Calculated properties

Task: estimate the RPBE result for oxygen diffusing along a symmetric Σ3 (111)[1-10] tilt grain boundary in BCC tungsten (remark: the same calculation in r2SCAN missed its lab check).
Answer: energy of substitutional O relative to the lowest-energy O configuration there 1.28 eV and energy of interstitial O above the most favourable O configuration there 0.00 eV

Q: What does rev-vdW-DF2 give for the band of the Ga-O stretch of O bonded to Ga and Si (one mode per cell) at the reacting site after the step O-SiH2(NEt2)* + H2O → O-SiH2(OH)* + HNEt2 (earlier: SiH2(NEt2)2 binds at O-H and loses NEt2 as HNEt2) on amorphous InGaZnO4 with 6.9 OH per nm² (1.2 nm² cell) (remark: such values missed their lab check in r2SCAN+rVV10; one small patch, and a learned potential made the glass; the product may have lower forms)?
A: The harmonic vibrational frequency is 518 cm-1.

Task: estimate the r2SCAN+rVV10 result for the reaction Mg* + F* + HCl(g) → MgCl* + HF(g) at a top Mg atom (originally bonded to 3 O and 3 F) on fluorinated MgO(111), with 13.1 F per nm² (1.22 nm² surface cell) (remark: not checked against measurements).
Answer: reaction energy ΔE for taking up the ligand 0.72 eV

Task: estimate the r²SCAN result for yttrium diffusing by the vacancy mechanism in V2N (space group P-31m, trigonal) (V-site substitutional–vacancy pair, vacancy also on the V site) (remark: not checked against measurements).
Answer: solute–vacancy binding energy (positive = attractive) 1.20 eV